DFT results

| compound | space group | case | method | remark | result |
|---|---|---|---|---|---|
| WMo₃Se₆Te₂ | Cm | - | DFT-PBEsol | - | calculated largest energy gap near the Fermi level 0.796 eV; calculated energy separation between the highest filled and lowest empty states 0.796 eV |
| Ca₆AgGa₅ | Cmmm | - | DFT-PBEsol | - | formation energy per atom -0.43 eV per atom |
| TiCoPtAl | R3m | niobium-on-titanium substitution (Nb_Ti), 1-in-8 replacement | r2SCAN+rVV10 | doubtful: the moment doesn't fit the electron count, so bands are partly filled on this k-mesh | net spin magnetization integrated over the cell 0.772 μ_B; maximum site-projected spin moment 1.681 μ_B |
| In₂Ga₂PAs₃ | C2 | neutral arsenic vacancy (V_As) (site 1 of 2), relative to the pure elements, supercell of 32 atoms | DFT-PBEsol | - | defect formation energy 2.53 eV |
| Sc₄SbTe₃ | I4/mmm | (100) facet, thickness t = 14.5 Å | DFT-PBEsol | - | N(E) within ~0.2 eV of E_F 0.610 states/eV per atom |
| TiMoGa | I4mm | aluminum-on-gallium substitution (Al_Ga), 1-in-9 replacement | DFT-r2SCAN | - | lattice parameter along the a axis 3.298 Å; c-axis lattice parameter 8.564 Å; average distance from the impurity site to the 10 nearest atoms 2.777 Å; relative change in volume per atom 0.194 % |
| MgCd₂S₃ | Immm | - | DFT-HSE06 | - | lattice parameter along the a axis 3.801 Å; b-axis lattice constant 5.376 Å; c-axis lattice parameter 11.42 Å; density ρ 4.915 g/cm3; average nearest-neighbor distance 2.661 Å; closest atom–atom distance 2.633 Å |
| RuCoGaGe | F4̄3m | - | r2SCAN+rVV10 | - | N(E) within ~0.2 eV of E_F 0.413 states/eV per atom; ⟨v_F⟩ 2.773 10⁵ m/s |